Simulation summary

[r²SCAN+rVV10] a single Co adatom on Cu(100) under 1.5% of biaxial tension: closest Cu separation at the energetically most favourable adsorption site = 2.39 Å, height h at the preferred adsorption site, above the top atom of the clean surface = 1.54 Å, Bader charge in the ground-state adsorption site = 0.14 e, magnitude of the Hirshfeld atomic spin population N↑ − N↓ of the adatom at the minimum-energy site = 2.10 Bohr magnetons